formula, space group, system, theory, remark, result
"(001) surface of monoclinic HfO₂, hydroxylated with 7.6 bridging OH per nm²", -, "reaction O-H* + (O)2Zr(NMe2)2* → (O)3Zr(NMe2)* + HNMe2 (later ligand exchange; following O-H* + Zr(NMe2)4 → O-Zr(NMe2)3* + HNMe2 and then O-H* + O-Zr(NMe2)3* → (O)2Zr(NMe2)2* + HNMe2; the grafted Zr is bonded to three O of the surface), calculated in a cell of 1.06 square nanometers", rev-vdW-DF2//r²SCAN+rVV10, not checked against measurements; may be largely strain, "ΔE_rxn (to separated products) 0.59 eV; energy of reaction to the adsorbed products, without desorption -0.49 eV; desorption energy of the gaseous byproduct 1.08 eV"
4H-silicon carbide, -, "defect pair of a scandium atom occupying a silicon lattice site and a vanadium atom occupying a silicon lattice site, 4H polytype, charge +1, spin 1/2, on the quasi-cubic site of Si and the quasi-cubic site of Si, about C1 symmetry, nucleus: V with 4 C at 1.83 to 1.93 Å, part of the defect, 5.13 Å from the atom with the most spin", DD-PBE0 on HSE06 geometries, -, atomic spin population (Voronoi partitioning) -0.005 electrons
reaction Ir(MeCp)(chd)* → Ir(cyclo[CH2CHCHCHCHCH])(MeCp)* + H* on Ir(211) precovered with 1.6 (MeCp) per nm², -, "1.82 nm² cell, chd: 1,3-cyclohexadiene", rev-vdW-DF2, this method missed its lab check on clean surfaces' barriers; the clean surface's value is doubtful; it binds differently on the clean surface, "E_TS(covered) − E_TS(clean), both relative to the gas phase 1.70 eV"
IrSi, Pnma, "interstitial F, F takes a site of Si and pushes that atom out, under 1 bar of F2, if no compound forms", PBEsol on rescaled r²SCAN geometries, not checked against measurements, log₁₀ solubility of F (F/host atomic ratio) at 100 °C -14.5; log₁₀ solubility of F (F/host atomic ratio) at 400 °C -10.0; log₁₀ solubility of F (F/host atomic ratio) at 800 °C -7.9
gallium arsenide (GaAs), -, "gold interstitial, spin-polarized, total moment 1 μB at charge state 0 and 0 μB at charge state -1, not the lowest-energy structure but a metastable one at charge state -1", HISS, one charge is never the lowest (negative U); such values missed their lab check, 0 K emission peak width (FWHM) for capture of a VBM hole by the -1 charge state 0.12 eV
"AlAs:Se (F-43m, N_Se = 6.8×10²⁰ cm⁻³, 3.12% of As sites)", -, "without spin-orbit coupling, periodic arrangement of neutral dopant atoms, undoped bulk r2SCAN cell dimensions", r²SCAN, not checked against measurements, height of the Fermi level above the conduction band bottom in the undoped crystal with the same free-electron density and a uniform neutralising background 0.330 eV
β-phase Si₃N₄ (0001) surface with areal densities of 6.0 NH₂/nm² and 6.0 NH/nm², -, "band of the rock of NH2 bonded to Si (mixed with the bend of NH bonded to two Si; the lower in wavenumber of 2 such; one mode per cell) at the reacting site before the step N-MoF5* + N2H4 → N-MoF4(NHNH2)* + HF (earlier: MoF6 binds at N-H and loses F as HF; one surface proton had also moved), cell covering 1.5 square nanometres", r²SCAN+rVV10, -, share of the assigned vibration in the band 63 %
Sr adatom on a free-standing 1H-MoSe₂ monolayer with a V_Se2 column vacancy (top and bottom Se of the same column missing), -, at the energy maximum along the penetration reaction coordinate, r²SCAN+rVV10, -, out-of-plane distance from the centre plane of the sheet 0.71 Å; Sr Bader charge 1.38 e; Hirshfeld moment on Sr 0.27 μ_B; M_tot 2 μ_B; distance of closest approach between Sr and Se atoms 3.08 Å; distance of closest approach between Sr and Mo atoms 3.08 Å
reaction of Al(CH₃)₂Cl with CH₃SH to form Al(CH₃S)(CH₃)₂ and HCl in the gas phase, -, -, PW6B95-D3(BJ)//ωB97X-D3(BJ), -, ΔH of reaction at 298 K 60.6 kJ/mol
decomposition of SiH₃CH₃* to SiH₂CH₃* + H* over silicon-terminated TaSi₂(10-12) with preadsorbed chlorine (9.2 atoms/nm²), -, 1.53 nm² of surface per periodic cell, harmonic transition-state theory on rev-vdW-DF2, "this method missed its lab check on clean surfaces' barriers; the surface itself rearranges; the layer has a lower arrangement that the search missed; the layer rearranges into a higher form than its reference, and a lower one may exist; may include a further rebuilding of the surface; the layer is metastable", "log10(k_1/s⁻¹), forward step, T = 200 °C -0.5; log10(k_1/s⁻¹), forward step, T = 300 °C 1.3; log10(k_1/s⁻¹), forward step, T = 400 °C 2.6"
wurtzite GaN with Mg on 8.33% of the cation sites and Ti on 8.33% of the cation sites, -, "(0001) film at -2% biaxial strain, one quasi-random Ga40Mg4Ti4N48 cell, uniform polarization reversal through the layered hexagonal structure", HSE06 on r²SCAN+rVV10 geometries, -, theoretical band gap (at the transition state) 3.17 eV
rutile SnO2, P42/mnm, "interstitial Sb, in the lowest form on its migration path", DD-r²SCAN, not checked against measurements, "relaxation volume at charge +3, Fermi level at the top of the valence band 23.6 Å3; Ω_rel for q = +3 with E_F at the conduction-band minimum 49.4 Å3"
Bi interstitial in a-Ru₅₀Ta₅₀, -, "initial guess: largest voids, structure relaxed, mean across sites", r²SCAN, a learned potential made the glass, net Bader charge on Bi at the saddle point of the lowest-barrier jump -0.31 e; V_Bader(Bi) at the lowest-barrier saddle point 21.5 Å3; Bi magmom at the transition state of the easiest hop 0 μ_B; nearest-neighbor distance of Bi at the saddle point of the lowest-barrier hop 2.62 Å
elementary step SiHSiH* → 2SiH* on the Rh(100) surface, -, -, harmonic transition-state theory on optB88-vdW//rev-vdW-DF2, the same calculation in rev-vdW-DF2 missed its lab check on barriers; an adsorbate has partly split, "log10(k_1/s⁻¹), forward step, T = 200 °C 1.9; log10(k_1/s⁻¹), forward step, T = 300 °C 3.8; log10(k_1/s⁻¹), forward step, T = 400 °C 5.2"
amorphous In-Ga-Zn oxide (In:Ga:Zn = 2:1:3), -, "In atom (bonded to 5 O; to 6 O without the defect; 2.63 Å from the defect) at an O vacancy holding one H (charge +1; as H on metal; the missing O was bonded to 3 In; nearest metals In at 2.1 Å, In at 2.2 Å, In at 2.6 Å, Ga at 2.7 Å and Ga at 3.2 Å)", r²SCAN, "not checked against measurements; a learned potential made the glass; without the cell's charged background, about 0.2 eV higher per unit of positive charge; with the core hole its sign may differ", initial-state chemical shift of the In 1s binding energy from its mean in the defect-free film 0.12 eV; initial-state ΔBE(In 1s) vs. the same atom without the defect 0.27 eV
H/Si(100)-(2×1) with H-Si-Si-H dimers, -, "etch step (*Si)2(*SiH)SiF + HF(g) + H2O(g) → (*Si)(*SiH)SiF2 + *SiH + H2O(g) (HF breaking the Si-Si back bond, with H2O as the proton's relay; doped with As; As in place of a subsurface Si, two bonds from the site), computational cell spanning 1.18 nm² in the surface plane", HSE06-D3(BJ)//r²SCAN+rVV10, "not checked against measurements; a state is metallic, and so sensitive to the k-mesh; its electronic state is in doubt", "co-adsorption energy of the two reactant molecules (negative if bound) -0.84 eV; ΔE_rxn (separated reactants → separated products, best site found) -0.60 eV"